Simulation summary

[DFT (LDA)] monoclinic Rb2CaBr4 (C2/m): effective mass of electrons = 0.34 m0
[HSE06+D3(BJ)] HfSSe (C2/m), sheet, 1 layer: effective mass of electrons = 0.34 m0
[rev-vdW-DF2] monoclinic Pb2CdO2Cl2 (C2/m), 2D sheet, 1 layer: effective mass of electrons = 0.90 m0
[DFT (r2SCAN)] trigonal Ba2SrZr2PbO9 (P-3m1): effective mass of electrons = 0.65 m0
[DFT (r2SCAN)] rhombohedral Sr2La3ScSn2O12 (R3): effective mass of electrons = 0.60 m0
[TASK] FeWO4Cl (P4/nmm), sheet, 2 layers (remark: not the ground state): effective mass of electrons = 1.39 m0
[HSE06+D3] hexagonal zirconium diselenide (P63mc), 2D sheet, 1 layer: effective mass of electrons = 0.38 m0
[DFT (r2SCAN)] trigonal CaMg5P4 (P-3m1): effective mass of electrons = 0.46 m0
[mBJ] monoclinic Mg3SnSTeSe2 (Cm): effective mass of electrons = 0.38 m0
[rev-vdW-DF2] monoclinic Ga2AlInTeSeS2 (Cm): effective mass of electrons = 0.15 m0
[DFT (r2SCAN)] orthorhombic Ca2CdPSb (Cmc21) (remark: doubtful): effective mass of electrons = 0.21 m0
[DFT (r2SCAN)] orthorhombic B5PAs2Sb2 (Imm2): effective mass of electrons = 0.37 m0